DFT results

The (110) face of ordered Ga0.5In0.5As (Pmc2_1) (3.6 Å film) was studied in PBEsol, where its EA equals 3.66 eV.

Within r2SCAN+rVV10, the (110) face of ordered Mg0.5Hg0.5S (Pmc2_1) (10.6 Å film) is found to have an EA of 4.27 eV.